## O vacancy near the SiO2/Si0.75Ge0.25(001) interface, Si0.75Ge0.25 coherently strained to Si, 0.1 Å into the amorphous SiO2 from interface 1, total charge 0, reaction: Si-Si + H2 → Si-H + H-Si
RPBE + transition-state theory with a kT/h prefactor results
remark: one path at one site in one model; not checked against measurements
base-10 logarithm of the zero-point-corrected forward rate in s⁻¹ at 125 °C: -14.5
base-10 logarithm of the zero-point-corrected forward rate in s⁻¹ at 400 °C: -3.0
log10 of the ZPE-corrected reverse rate constant in s⁻¹ at 125 °C: -16.7
log10 of the ZPE-corrected reverse rate constant in s⁻¹ at 400 °C: -4.4

## near-interface Si dangling-bond defect backed by one N and two C at nitrided SiO2 on 4H-SiC(11-20), 0.6 Å into the 4H-SiC from interface 1, total charge 0, reaction: Si-H + H′2 → Si-H′ + HH′
RPBE + transition-state theory with a kT/h prefactor results
remark: one path at one site in one model; an end point may not be fully relaxed; the same calculation in HSE06 missed its lab check
base-10 logarithm of the zero-point-corrected forward rate in s⁻¹ at 125 °C: -11.1
base-10 logarithm of the zero-point-corrected forward rate in s⁻¹ at 400 °C: -1.1
log10 of the ZPE-corrected reverse rate constant in s⁻¹ at 125 °C: -7.1
log10 of the ZPE-corrected reverse rate constant in s⁻¹ at 400 °C: 1.3

## near-interfacial V_O in an amorphous SiO2/InGaZnO4 bilayer, both layers amorphous, 1.3 Å into the amorphous InGaZnO4 from interface 1, total charge 0, reaction: the O vacancy + H2 → 2 H on its cations
HSE06 + transition-state theory with a kT/h prefactor results
remark: one path at one site in one model; not checked against measurements
base-10 logarithm of the zero-point-corrected forward rate in s⁻¹ at 125 °C: 4.5
base-10 logarithm of the zero-point-corrected forward rate in s⁻¹ at 400 °C: 8.2
log10 of the ZPE-corrected reverse rate constant in s⁻¹ at 125 °C: 1.7
log10 of the ZPE-corrected reverse rate constant in s⁻¹ at 400 °C: 6.5

## threefold-coordinated Si atom with one dangling bond and three Si neighbours, near the interface between SiO2 and Si(001), 0.7 Å into the Si from interface 2, total charge 0, reaction: Si• + H2 → Si-H + H
LC-ωPBE + transition-state theory with a kT/h prefactor results
remark: one path at one site in one model; the released atom ends up bonded, not free; an end point may not be fully relaxed; more than one step, with one saddle converged; the same calculation in HSE06 missed its lab check
base-10 logarithm of the zero-point-corrected forward rate in s⁻¹ at 125 °C: 0.4
base-10 logarithm of the zero-point-corrected forward rate in s⁻¹ at 400 °C: 5.7

## ordinary Si–Si bond in the vicinity of the Si(001)/Si4O5N2 interface, 1.0 Å into the Si from interface 1, total charge 0, reaction: Si-Si + H2O → Si-OH + H-Si
r2SCAN + transition-state theory with a kT/h prefactor results
remark: one path at one site in one model; not checked against measurements
base-10 logarithm of the zero-point-corrected forward rate in s⁻¹ at 125 °C: -11.1
base-10 logarithm of the zero-point-corrected forward rate in s⁻¹ at 400 °C: -1.1
log10 of the ZPE-corrected reverse rate constant in s⁻¹ at 125 °C: -9.5
log10 of the ZPE-corrected reverse rate constant in s⁻¹ at 400 °C: -0.1

## Si dangling bond with two Si and one O back bonds near the interface of Si(001) with a HfO2/SiO2 stack, 0.5 Å into the Si from interface 4, the lower (001) face of Si against SiO2, total charge 0, reaction: Si• + H2O → Si-OH + H
HSE06 + transition-state theory with a kT/h prefactor results
remark: one path at one site in one model; the molecule starts bonded to another atom; the released atom ends up bonded, not free; not checked against measurements
base-10 logarithm of the zero-point-corrected forward rate in s⁻¹ at 125 °C: -3.0
base-10 logarithm of the zero-point-corrected forward rate in s⁻¹ at 400 °C: 3.7